Simulation summary

Mn_Mo in 2H-molybdenum diselenide (space group P6_3/mmc) was studied in r²SCAN+rVV10 with HSE06 band edges (remark: less sure for a partly filled d or f shell; a charge may not be stable; this method missed its lab check), where its E(−/2−) - E_VBM equals 1.30 eV and its E_CBM - E(−/2−) equals 0.09 eV. Mo_Ge in ordered GeSe0.75S0.25 (space group P-1) (ordered alloy, Wyckoff position 2i with 1 S and 2 Se neighbors at an average distance of 2.53 Å) was studied in r²SCAN+rVV10 with HSE06 band edges (remark: less sure for a partly filled d or f shell; a charge may not be stable), where its E(−/2−) - E_VBM equals 1.18 eV and its E_CBM - E(−/2−) equals 0.27 eV. Within r²SCAN with HSE06 band edges, Au_i in fluorite calcium fluoride (remark: a lower state may be missing; the guest may have taken a host atom's site; spin-orbit coupling matters here, and is left out; less sure for a partly filled d or f shell; an unsure finite-size correction; the carriers may be the host's own; a charge may not be stable; the host's gap may be too narrow) is found to have an E(3+/2+) - E_VBM of 1.73 eV and an E_CBM - E(3+/2+) of 7.72 eV. Within HSE06, Au_Ga in ordered Ga0.75Al0.25P (space group P-43m) (alloy with an ordered atomic arrangement) (remark: spin-orbit coupling matters here, and is left out; less sure for a partly filled d or f shell) is found to have an acceptor ionization energy (0/−) of 0.68 eV, an E_CBM - E(0/−) of 1.61 eV, an E(−/2−) - E_VBM of 1.19 eV and an E_CBM - E(−/2−) of 1.10 eV. Within HSE06 + a hydrogenic model with r²SCAN's band mass, Cu_i in ordered Mg0.5Zn0.5Se (space group P-4m2) (alloy with an ordered atomic arrangement) (remark: a lower state may be missing; less sure for a partly filled d or f shell; the host's gap may be too narrow; this method missed its lab check) is found to have an E(+/0) - E_VBM of 2.90 eV and a donor ionization energy (+/0) of 0.04 eV. Sc on B's site in zinc-blende BP (space group F-43m) was studied in G0W0@r²SCAN + r²SCAN relaxation energies (remark: less sure for a partly filled d or f shell; not converged with the cell's size; not checked against measurements), where its E(+/0) - E_VBM equals 0.51 eV. Vanadium (V, which isn't a vacancy) on Ti's site in Pb2ZrTiO6 (space group R3m) was studied in HSE06 (remark: less sure for a partly filled d or f shell; the host's gap is unsure; this method missed its lab check), where its E(+/0) - E_VBM equals 1.53 eV, its donor ionization energy (+/0) equals 2.39 eV, its acceptor ionization energy (0/−) equals 2.22 eV and its E_CBM - E(0/−) equals 1.70 eV. Within HSEsol, Sb on Sn's site next to Zn on Sn's site in rutile SnO2 (space group P42/mnm) (in its lowest form at each charge) (remark: not checked against measurements) is found to have an acceptor ionization energy (0/−) of 0.86 eV, a dε(0/-1)/dP, referenced to the VBM of -2 meV/GPa and a pressure derivative of the (0/-1) level depth below the conduction-band minimum of 55 meV/GPa. Bi_Te in rhombohedral antimony(III) telluride (Wyckoff position 6c, coordinated by 3 Sb at an average distance of 3.00 Å) was studied in DD-RSH-CAM + a hydrogenic model with r²SCAN's band mass (remark: an unsure finite-size correction; spin-orbit coupling matters here, and is left out; this method missed its lab check), where its acceptor ionization energy (0/−) equals 0.00 eV and its E_CBM - E(0/−) equals 0.28 eV. W_i in α-molybdenum(VI) oxide was studied in DD-RSH-CAM (remark: a lower state may be missing; spin-orbit coupling matters here, and is left out; less sure for a partly filled d or f shell; an unsure finite-size correction; a charge may not be stable; this method missed its lab check), where its E(6+/5+) - E_VBM equals 2.04 eV and its E_CBM - E(6+/5+) equals 2.61 eV. Cd_Y in trigonal yttrium oxyfluoride was studied in G0W0@r²SCAN + r²SCAN relaxation energies (remark: a charge may not be stable; an unsure finite-size correction; the carriers may be the host's own; the host's gap may be too narrow; not converged with the cell's size; not checked against measurements), where its E(3−/4−) - E_VBM equals 7.41 eV. The Li_Ga–Al_Ga complex in wurtzite gallium nitride (space group P6_3mc) (N↑ − N↓ equivalent to 2 μB at q = 0 and 1 μB at q = -1) was studied in r2SCAN (remark: this method missed its lab check), where its acceptor ionization energy (0/−) equals 0.26 eV and its E_CBM - E(0/−) equals 2.11 eV. Within HSE06, N_i in α-aluminum oxide (space group R-3c) (total magnetization (μB): 1 for q = 0, 0 for q = -1, metastable minimum for q = -1) is found to have an acceptor ionization energy (0/−) of 3.93 eV and an E_CBM - E(0/−) of 4.18 eV. Within DD-r²SCAN, the Ti_Al–Sc_Al complex in 2H-aluminum nitride (energetically preferred configuration in each charge state) (remark: not checked against measurements) is found to have an E(+/0) - E_VBM of 3.95 eV, a dε(+1/0)/dP, referenced to the VBM of 12 meV/GPa and a pressure derivative of the (+1/0) level depth below the conduction-band minimum of 32 meV/GPa. Within DD-RSH-CAM + a hydrogenic model with r²SCAN's band mass, Ca_Ga in zinc-blende gallium antimonide (space group F-43m) (remark: an unsure finite-size correction; spin-orbit coupling matters here, and is left out; this method missed its lab check) is found to have an acceptor ionization energy (0/−) of 0.02 eV and an E_CBM - E(0/−) of 1.00 eV. The Li_i–Zr_Si complex in alpha-quartz silica (space group P3_221) (N↑ − N↓ equivalent to 0 μB at q = +1 and 1 μB at q = 0) was studied in r2SCAN (remark: this method missed its lab check), where its E(+/0) - E_VBM equals 5.27 eV and its donor ionization energy (+/0) equals 1.33 eV. Within DD-RSH-CAM, B_i in β-silicon nitride (remark: a lower state may be missing; an unsure finite-size correction; the carriers may be the host's own; a charge may not be stable; this method missed its lab check) is found to have an E(4−/5−) - E_VBM of 6.43 eV and an E_CBM - E(4−/5−) of 0.44 eV. Ru_i in ordered AlSb0.5As0.5 (space group P-4m2) (alloy with an ordered atomic arrangement) was studied in G0W0@r²SCAN + r²SCAN+rVV10 relaxation energies (remark: a lower state may be missing; spin-orbit coupling matters here, and is left out; less sure for a partly filled d or f shell; a charge may not be stable; not converged with the cell's size; not checked against measurements), where its E(2+/+) - E_VBM equals 0.42 eV. Within rev-vdW-DF2, platinum interstitial embedded in the layer of an unsupported 2H-MoTe2 monolayer (remark: such values missed their lab check) is found to have an acceptor ionization energy (0/−) of 0.99 eV, an E_CBM - E(0/−) of 0.12 eV, an ε(0/-1) − E_vac of -4.09 eV, an E(−/2−) - E_VBM of 1.63 eV, an E_CBM - E(−/2−) of -0.52 eV and an ε(-1/-2) − E_vac of -3.45 eV. C_O in rock-salt magnesium oxide (N↑ − N↓ equivalent to 0 μB at q = +4 and 1 μB at q = +3) was studied in DD-r²SCAN (remark: it has rearranged away from the named sites; one charge is never the lowest (negative U); an unsure charge correction), where its E(4+/3+) - E_VBM equals 3.14 eV and its E_CBM - E(4+/3+) equals 5.48 eV. tin ad-atom on a free-standing InSe sheet one layer thick was studied in r²SCAN+rVV10 (remark: such values missed their lab check), where its acceptor ionization energy (0/−) equals 2.23 eV, its E_CBM - E(0/−) equals -0.16 eV and its ε(0/-1) − E_vac equals -4.04 eV. Within HISS, W on Hf's site next to a vacancy of O in monoclinic HfO2 (space group P21/c) (on the O site with 3 Hf neighbours at a mean 2.08 Å, net spin 1 μB at charge +3 and 2 μB at charge +2) (remark: the spin is unsure; the pair isn't bound at some charges; this method missed its lab check) is found to have an E(3+/2+) - E_VBM of 3.31 eV and an E_CBM - E(3+/2+) of 3.27 eV. Within r2SCAN, Zr on Sc's site next to a vacancy of O in cubic Sc2O3 (space group Ia-3) (in its lowest form at each charge) (remark: its two charges lie on unlike sites or axes; not checked against measurements) is found to have an E(+/0) - E_VBM of 4.03 eV, a dε(+1/0)/dP, referenced to the VBM of 2 meV/GPa and a pressure derivative of the (+1/0) level depth below the conduction-band minimum of 7 meV/GPa. Within DD-r²SCAN, Sb on La's site in hexagonal La2O3 (space group P-3m1) (net spin 1 μB at charge -1 and 0 μB at charge -2, in a metastable form at charge -1) (remark: one charge is never the lowest (negative U)) is found to have an E(−/2−) - E_VBM of 3.73 eV and an E_CBM - E(−/2−) of 2.30 eV. Within HSE06, Ce on Al's site in Al7BN8 (space group Cm) (an ordered alloy, on the 4b site with 4 N neighbours at a mean 1.90 Å) (remark: less sure for a partly filled d or f shell; a charge may not be stable; the host's gap may be too narrow; not checked against measurements) is found to have an E(2+/+) - E_VBM of 0.27 eV, an E_CBM - E(2+/+) of 4.78 eV, an acceptor ionization energy (0/−) of 4.43 eV and an E_CBM - E(0/−) of 0.61 eV. Zn on Bi's site in Aurivillius-phase SrBi2Ta2O9 (space group Cmc21) was studied in r²SCAN with HSE06 band edges (remark: the carriers may be the host's own; a charge may not be stable; the host's gap is unsure; the carriers probably lie mostly on the host's atoms; this method missed its lab check), where its E(3+/2+) - E_VBM equals 0.61 eV and its E_CBM - E(3+/2+) equals 3.16 eV. Be_Si in beta-silicon carbide (N↑ − N↓ equivalent to 2 μB at q = 0 and 1 μB at q = -1) was studied in DD-r²SCAN (remark: the spin is unsure), where its acceptor ionization energy (0/−) equals 0.59 eV and its E_CBM - E(0/−) equals 2.02 eV. When SiC (6H, P63mc) is measured, the defect level above the valence band is 0.6 eV (for Be, acceptor, one of several levels listed) and the defect level above the valence band is 0.6 eV (for Be, acceptor). Cu_Zr in baddeleyite (zirconium dioxide) (N↑ − N↓ equivalent to 2 μB at q = +1 and 1 μB at q = 0) was studied in DD-r²SCAN (remark: the same atoms are lower as another defect; the host itself traps this carrier about as well), where its E(+/0) - E_VBM equals 0.92 eV and its donor ionization energy (+/0) equals 5.09 eV. Within r2SCAN, an extra Mn atom in hydrogenated amorphous silicon carbonitride (SiCN:H) with 39% H (mean over cells' lowest sites) (remark: not checked against measurements; the glass is a bond-switching model; charge or spin leaves the guest in some cells; inside a band) is found to have an E(3+/2+) - E_VBM of -1.09 eV. Ag_Hf in hafnium silicate (space group I4_1/amd) was studied in HSE06 (remark: less sure for a partly filled d or f shell; the host's gap may be too narrow), where its E(+/0) - E_VBM equals 0.42 eV, its donor ionization energy (+/0) equals 6.83 eV, its acceptor ionization energy (0/−) equals 0.86 eV, its E_CBM - E(0/−) equals 6.39 eV, its E(−/2−) - E_VBM equals 1.77 eV and its E_CBM - E(−/2−) equals 5.47 eV. V_N in c-boron nitride (N↑ − N↓ equivalent to 0 μB at q = +1 and 1 μB at q = 0) was studied in HISS (remark: this method missed its lab check), where its E(+/0) - E_VBM equals 5.24 eV and its donor ionization energy (+/0) equals 1.41 eV. The V_Ga–Ca_Ga complex in monoclinic gallium(III) oxide (at Ga sites with 4 O neighbors (average 1.84 Å) and 4 O neighbors (average 1.84 Å), spin moment 3 μB in the +3 charge state and 4 μB in the +2 charge state) was studied in HISS (remark: it has rearranged away from the named sites; the same atoms are lower as another defect; the spin is unsure; one charge is never the lowest (negative U); this method missed its lab check), where its E(3+/2+) - E_VBM equals 1.05 eV and its E_CBM - E(3+/2+) equals 4.34 eV.